Calculations on the inner-shell 3d electrons of Zr atoms in zirconium zinc nitride (Zr3Zn3N) (Fd-3m, no. 227) (reference: zirconium, in space group 194) with r2SCAN yield an E_B referred to the Fermi level of 178.85 eV, a core-level binding energy shift of 0.05 eV, an initial-state CLS of 0.02 eV and a core-hole screening contribution to the binding energy shift of 0.03 eV.
With r2SCAN, we obtain for the inner-shell 2p electrons of S atoms in stannite Cu2HgSnS4 (reference: 2H-TaS2, in space group 194) an E_B referred to the Fermi level of 161.93 eV, a core-level binding energy shift of 1.12 eV, an initial-state CLS of 1.13 eV and a core-hole screening contribution to the binding energy shift of -0.01 eV.
Calculations on the inner-shell 3d electrons of Se atoms in iron palladium selenide (FePd2Se2) (Ibam, no. 72) (reference: 2H-NbSe2, in space group 194) with r2SCAN yield an E_B referred to the Fermi level of 54.42 eV, a core-level binding energy shift of 1.32 eV, an initial-state CLS of 1.53 eV and a core-hole screening contribution to the binding energy shift of -0.22 eV.
With r2SCAN, we obtain for the inner-shell 4f electrons of Hf atoms in hafnium silicide (Hf5Si3) (P6_3/mcm, no. 193) (reference: hafnium, in space group 194) an E_B referred to the Fermi level of 14.04 eV, a core-level binding energy shift of -0.16 eV, an initial-state CLS of -0.25 eV and a core-hole screening contribution to the binding energy shift of 0.09 eV.
Calculations on the inner-shell 3d electrons of Pd atoms in FeSi-type PdGa (reference: palladium, in space group 225) with r2SCAN yield an E_B referred to the Fermi level of 336.61 eV, a core-level binding energy shift of 1.53 eV, an initial-state CLS of 0.83 eV and a core-hole screening contribution to the binding energy shift of 0.70 eV.
Calculations on the Ti 2p core level of Ti4GeSi7 (P-1) (reference: titanium, in space group 194) with r2SCAN yield an E_B referred to the Fermi level of 454.00 eV, a core-level binding energy shift of 0.20 eV, an initial-state CLS of 0.07 eV and a core-hole screening contribution to the binding energy shift of 0.13 eV.
With r2SCAN, we obtain for the inner-shell 3d electrons of Ge atoms in tetragonal Nb5Ge3 (reference: germanium, in space group 227) an E_B referred to the Fermi level of 28.61 eV, a core-level binding energy shift of -0.75 eV, an initial-state CLS of -0.50 eV and a core-hole screening contribution to the binding energy shift of -0.26 eV.
Calculations on the inner-shell 4f electrons of Ta atoms in tantalum germanide (Ta5Ge3) (I4/mcm, no. 140) (reference: tantalum, in space group 229) with r2SCAN yield an E_B referred to the Fermi level of 23.01 eV, a core-level binding energy shift of 1.41 eV, an initial-state CLS of 1.35 eV and a core-hole screening contribution to the binding energy shift of 0.05 eV.
With r2SCAN, we obtain for the inner-shell 2p electrons of P atoms in black phosphorus (reference: CoP, in space group 62) an E_B referred to the Fermi level of 129.98 eV, a core-level binding energy shift of 0.48 eV, an initial-state CLS of -0.11 eV and a core-hole screening contribution to the binding energy shift of 0.58 eV.
Calculations on the Mn 2p core level of MnSn2 (I4/mcm) (reference: ferromagnetic MnP, in space group 62) with r2SCAN yield an E_B referred to the Fermi level of 638.47 eV, a core-level binding energy shift of -0.23 eV, an initial-state CLS of -0.50 eV and a core-hole screening contribution to the binding energy shift of 0.27 eV.
With r2SCAN, we obtain for the inner-shell 2p electrons of Ni atoms in nickel digermanide (Cmce, no. 64) (reference: NiAl, in space group 221) an E_B referred to the Fermi level of 853.12 eV, a core-level binding energy shift of 0.32 eV, an initial-state CLS of 0.39 eV and a core-hole screening contribution to the binding energy shift of -0.07 eV.
With r2SCAN, we obtain for the inner-shell 3d electrons of Y atoms in YCo2Sn2 intermetallic (P2_1/m, no. 11) (reference: yttrium, in space group 194) an E_B referred to the Fermi level of 156.56 eV, a core-level binding energy shift of 0.76 eV, an initial-state CLS of 0.55 eV and a core-hole screening contribution to the binding energy shift of 0.20 eV.
Calculations on the inner-shell 3d electrons of Sn atoms in full-Heusler Co2MnSn (reference: white tin, in space group 141) with r2SCAN yield an E_B referred to the Fermi level of 484.55 eV, a core-level binding energy shift of -0.35 eV, an initial-state CLS of -0.65 eV and a core-hole screening contribution to the binding energy shift of 0.29 eV.
Calculations on the inner-shell 2p electrons of Ni atoms in theta-dinickel silicide (reference: NiAl, in space group 221) with r2SCAN yield an E_B referred to the Fermi level of 852.78 eV, a core-level binding energy shift of -0.02 eV, an initial-state CLS of 0.08 eV and a core-hole screening contribution to the binding energy shift of -0.10 eV.
With r2SCAN, we obtain for the inner-shell 2p electrons of Ni atoms in Ni2In3 intermetallic (P-3m1, no. 164) (reference: NiAl, in space group 221) an E_B referred to the Fermi level of 852.32 eV, a core-level binding energy shift of -0.48 eV, an initial-state CLS of -0.46 eV and a core-hole screening contribution to the binding energy shift of -0.02 eV.
Calculations on the Ga 2p core level of Mg2Rh5GaB2 (P4/mbm) (reference: gallium, in space group 64) with r2SCAN yield an E_B referred to the Fermi level of 1116.02 eV, a core-level binding energy shift of -0.38 eV, an initial-state CLS of -0.54 eV and a core-hole screening contribution to the binding energy shift of 0.17 eV.
Calculations on the inner-shell 2p electrons of Mn atoms in Mn2CoSn intermetallic (Imm2, no. 44) (reference: ferromagnetic MnP, in space group 62) with r2SCAN yield an E_B referred to the Fermi level of 638.76 eV, a core-level binding energy shift of 0.06 eV, an initial-state CLS of -0.27 eV and a core-hole screening contribution to the binding energy shift of 0.33 eV.
With r2SCAN, we obtain for the O 1s core level of Sr2Sc2Si2O (I4/mmm) (reference: IrO2, in space group 136) an E_B referred to the Fermi level of 530.93 eV, a core-level binding energy shift of 0.93 eV, an initial-state CLS of 0.27 eV and a core-hole screening contribution to the binding energy shift of 0.66 eV.
Calculations on the inner-shell 3d electrons of Y atoms in yttrium iridium platinum silicide (Y2IrPtSi4) (Amm2, no. 38) (reference: yttrium, in space group 194) with r2SCAN yield an E_B referred to the Fermi level of 156.24 eV, a core-level binding energy shift of 0.44 eV, an initial-state CLS of 0.11 eV and a core-hole screening contribution to the binding energy shift of 0.33 eV.
Calculations on the Au 4f7/2 core level of delta-AuSn (P63/mmc) with HSE06 yield an E_B referred to the Fermi level of 83.84 eV.
With r2SCAN, we obtain for the inner-shell 3d electrons of Ge atoms in tin germanide (SnGe3) (P-4m2, no. 115) (reference: germanium, in space group 227) an E_B referred to the Fermi level of 29.48 eV, a core-level binding energy shift of 0.12 eV, an initial-state CLS of 0.11 eV and a core-hole screening contribution to the binding energy shift of 0.01 eV.
Calculations on the N 1s core level of Ta3SiN4 (Pm-3m) (reference: TiN, in space group 225) with r2SCAN yield an E_B referred to the Fermi level of 398.37 eV, a core-level binding energy shift of 1.20 eV, an initial-state CLS of 1.18 eV and a core-hole screening contribution to the binding energy shift of 0.03 eV.
With r2SCAN, we obtain for the inner-shell 3d electrons of Ru atoms in rutile ruthenium(IV) oxide (reference: ruthenium, in space group 194) an E_B referred to the Fermi level of 280.63 eV, a core-level binding energy shift of 0.63 eV, an initial-state CLS of 0.70 eV and a core-hole screening contribution to the binding energy shift of -0.07 eV.
Calculations on the inner-shell 3d5/2 electrons of Ba atoms in BaCa2Al9 intermetallic (R-3m, no. 166) with HSE06 yield an E_B referred to the Fermi level of 775.01 eV.